DFT results

| Compound | Case | Method | Remark | EB(Al 2p3/2) (adsorbate-free surface E_vac = 0, calibrated to one experimental line) [eV] |
|---|---|---|---|---|
| clean (0001)-oriented α-Al2O3 surface | surface Al atom (bonded to 3 O, and to Cl of the adsorbate; 0.6 Å above the adsorbate-free surface's top heavy atom; one of 3 alike) beside reacted PCl3 (split into P (on O) and 3 × Cl (on Al)), surface concentration Γ = 0.73 nm⁻² | HSE06 ΔSCF on r²SCAN+rVV10 geometries | its lab check passed, but had no case like this; its calibration, in a metal, may not carry over; other products may be lower | 78.73 |